DFT results

ZrMoN2 [#187] by LDA -> formation energy -1.30 eV atom⁻¹
Ta2Nb2CN3 [P3m1] by optB88-vdW (remark: doubtful: it includes the strain energy of another functional's geometry) -> formation energy -1.09 eV atom⁻¹
ReMoS4 [#187] by LDA (remark: doubtful: it includes the strain energy of another functional's geometry) -> formation energy -0.76 eV atom⁻¹
TiPbSr2O6 [#87] by PBEsol -> formation energy -2.48 eV atom⁻¹
Eu2MnZn4 [P4/nmm] by PBE+U -> formation energy -0.10 eV atom⁻¹
Zn3CdSe4 [#160] by PBE -> formation energy -0.67 eV atom⁻¹
MgCd3MnO6 [R-3c] by PBE+U -> formation energy -1.74 eV atom⁻¹
Ni6FeMn [#65] by LDA (remark: doubtful: it includes the strain energy of another functional's geometry) -> formation energy -0.03 eV atom⁻¹
Mg2AsCl [#160] by PBE -> formation energy -0.82 eV atom⁻¹
CsCl-type FeCo by r2SCAN (remark: doubtful: it includes the strain energy of another functional's geometry) -> formation energy -0.22 eV atom⁻¹
TaNbC2 [#123] by MACE-MPA-0 (machine-learned potential) -> formation energy -0.59 eV atom⁻¹
FeSbS2Te2 [#187] by SCAN (remark: doubtful: it includes the strain energy of another functional's geometry) -> formation energy 0.06 eV atom⁻¹
SnAl2CdO6 [#187] by r2SCAN -> formation energy -1.76 eV atom⁻¹
nickel stannate [#148] by PBE -> formation energy -1.19 eV atom⁻¹
Hg3Ag2Cl4Br [#160] by PBE -> formation energy -0.31 eV atom⁻¹
Ag2Au5 [#166] by r²SCAN+rVV10 (remark: doubtful: it includes the strain energy of another functional's geometry) -> formation energy -0.03 eV atom⁻¹
Zn2Cd2S3Se [#156] by PET-OMat-S (machine-learned potential) -> formation energy -0.69 eV atom⁻¹
IrScAs [#189] by PBEsol -> formation energy -1.01 eV atom⁻¹
HgBa2MnO4 [P4/mmm] by PBEsol -> formation energy -1.99 eV atom⁻¹
Ga2Sn2O5 [#164] by vdW-DF-cx (remark: doubtful: it includes the strain energy of another functional's geometry) -> formation energy -1.35 eV atom⁻¹
HfZrN2 [P-3m1] by PBEsol -> formation energy -1.57 eV atom⁻¹
Ta3Mn3YGe6 [#183] by AM05 (remark: doubtful: it includes the strain energy of another functional's geometry) -> formation energy -0.31 eV atom⁻¹
LaLi3 [#123] by PET-OMAD-S (machine-learned potential) -> formation energy 0.31 eV atom⁻¹
WPb3S6 [#225] by PET-MAD-S 1.6 (machine-learned potential) -> formation energy -0.22 eV atom⁻¹